Computed values

Compound	Symmetry	Case	Method	Remark	Result
Nb5Mo(110)	P4/mmm, no. 123	4.6 Å film	r2SCAN meta-GGA	doubtful	DOS near EF (about ±0.2 eV) 1.138 states/eV per atom
MgY2(110)	P4/mmm, no. 123	10.3 Å film	r2SCAN meta-GGA	-	DOS near EF (about ±0.2 eV) 1.333 states/eV per atom
PtAu3	P-6m2	(11-20) surface, 7.0 Å film	HISS	doubtful	DOS near EF (about ±0.2 eV) 0.303 states/eV per atom
4H hexagonal metallic silver	-	-	HSE03	-	DOS near EF (about ±0.2 eV) 0.247 states/eV per atom; mean Fermi velocity ⟨vF⟩ 15.38 10⁵ m/s
Sc3RhGa2(110)	P4/mmm, no. 123	9.3 Å film	optB88-vdW	-	DOS near EF (about ±0.2 eV) 0.760 states/eV per atom
Sc3Pd2Cu(10-10)	P-3m1, no. 164	4.0 Å film	DFT (PBEsol)	-	DOS near EF (about ±0.2 eV) 0.984 states/eV per atom
FeAu4	I4/mmm	-	DFT (PBEsol)	-	DOS near EF (about ±0.2 eV) 0.539 states/eV per atom; spin polarization near the Fermi level -41.94 %; VRH shear modulus G 36.47 GPa; modulus of elasticity (Hill average) 102.2 GPa; C11 236.2 GPa; C12 128.3 GPa
Y3AuAl3Ge2(10-10)	P-62m, no. 189	6.0 Å film	HSE06 hybrid DFT	-	DOS near EF (about ±0.2 eV) 0.139 states/eV per atom
iridium(IV) oxide (IrO2)	-	(100)-oriented slab, about 9 Å thick, with Se for the outermost O	r2SCAN meta-GGA	-	DOS near EF (about ±0.2 eV) 0.594 states/eV per atom
BaCu2Al(10-10)	R-3m, no. 166	6.2 Å film	HSEsol	-	DOS near EF (about ±0.2 eV) 0.367 states/eV per atom
La2SbSe(11-20)	R-3m, no. 166	8.9 Å film	vdW-DF-cx	-	DOS near EF (about ±0.2 eV) 0.522 states/eV per atom
Ti5MoC6(010)	C2/m, no. 12	13.7 Å film	r2SCAN meta-GGA	-	DOS near EF (about ±0.2 eV) 0.325 states/eV per atom
Sc5Sb4S	I4/mmm, no. 139	-	HSE03	-	DOS near EF (about ±0.2 eV) 0.227 states/eV per atom
dinickel silicide (Ni2Si)	P4/nmm, no. 129	(100) facet, 15.3 Å film	HSE03	-	DOS near EF (about ±0.2 eV) 0.191 states/eV per atom
FeTi2Si2(100)	P4/mbm, no. 127	9.0 Å film	r2SCAN meta-GGA	doubtful	DOS near EF (about ±0.2 eV) 0.613 states/eV per atom; spin polarization near the Fermi level -9.54 %; largest atomic spin magnetic moment 2.622 μB
Mg7Sn	I4/mmm, no. 139	-	HSE06 hybrid DFT	-	DOS near EF (about ±0.2 eV) 0.316 states/eV per atom
YNi2Cu4(101)	I4/mmm, no. 139	7.6 Å film	DFT-LDA	-	DOS near EF (about ±0.2 eV) 0.651 states/eV per atom
Au5Zn4Ge	P4/mmm, no. 123	-	optPBE-vdW	-	DOS near EF (about ±0.2 eV) 0.236 states/eV per atom
La3AuZn2(110)	P4/mmm, no. 123	5.3 Å film	HSE06 hybrid DFT	-	DOS near EF (about ±0.2 eV) 1.152 states/eV per atom
Zr3NbPd2	-	(110)-oriented slab, about 10 Å thick ({110} on the underlying cubic axes), with Pt for the outermost Pd	HISS	-	DOS near EF (about ±0.2 eV) 0.748 states/eV per atom
TiRh(010)	Cmcm, no. 63	9.3 Å film	mBEEF	-	DOS near EF (about ±0.2 eV) 0.670 states/eV per atom
Ta2WMn(110)	Fm-3m, no. 225	4.4 Å film	HISS	-	DOS near EF (about ±0.2 eV) 0.740 states/eV per atom
Zr2RuGe2	P4/mbm, no. 127	-	r2SCAN+D3(BJ)	-	DOS near EF (about ±0.2 eV) 0.314 states/eV per atom
TaSnSe4	C2/m	sheet, 1 layer	TASK	-	DOS near EF (about ±0.2 eV) 0.397 states/eV per atom
SrAgIn2Sn(100)	I4mm, no. 107	4.6 Å film	WC	-	DOS near EF (about ±0.2 eV) 0.538 states/eV per atom
UNiSb2(101)	P4/nmm, no. 129	7.7 Å film	PBEsol+SOC	-	DOS near EF (about ±0.2 eV) 1.960 states/eV per atom; largest atomic spin magnetic moment 1.661 μB; largest single-atom μ_orb (magnitude) 2.363 μB
MgPd4Sn2	R-3m, no. 166	-	r2SCAN-L	-	DOS near EF (about ±0.2 eV) 0.464 states/eV per atom
Ru3PtGeSi3	-	(110)-oriented slab, about 11 Å thick	r2SCAN meta-GGA	-	DOS near EF (about ±0.2 eV) 0.304 states/eV per atom
BaAg2Zn2	I4/mmm, no. 139	-	TM	-	DOS near EF (about ±0.2 eV) 0.476 states/eV per atom
TiZn3	-	(0001)-oriented slab, about 8 Å thick, with Ag for the outermost Zn	r2SCAN meta-GGA	-	DOS near EF (about ±0.2 eV) 0.719 states/eV per atom
CeTeCl	-	(001)-oriented slab, about 8 Å thick, with O for the outermost Te	PBEsol+SOC	-	DOS near EF (about ±0.2 eV) 2.671 states/eV per atom; largest atomic spin magnetic moment 0.994 μB; largest single-atom μ_orb (magnitude) 0.940 μB
Pd2AuIn2	P4/mbm	(100) surface, 11.1 Å film	DFT (PBEsol)	-	DOS near EF (about ±0.2 eV) 0.373 states/eV per atom